Simulation summary

The ligand transfer Cl* + Zn(C2H5)2 → C2H5* + ZnCl(C2H5), which hands C2H5 to a top Mg atom (originally bonded to 5 Cl) on MgCl₂(101̄4) (simulation cell with a 1.56 nm² cross-section parallel to the surface) was studied in r2SCAN+rVV10 (remark: the saddle may be that of another motion), where its carbon-magnesium distance in the transition-state geometry, for the bond that forms equals 2.12 Å, its zinc-chlorine distance in the transition-state geometry, for the bond that forms equals 2.75 Å, its Zn-C separation at the saddle point (bond broken in the reaction) equals 3.56 Å, its length of the shortest of 3 scissile Cl-Mg bonds in the transition-state geometry equals 2.48 Å, its Cl–Mg separation at the saddle point (longest of 3 bonds broken in the reaction) equals 2.79 Å and its lower bound on the imaginary frequency of the first-order saddle point equals 25 cm⁻¹.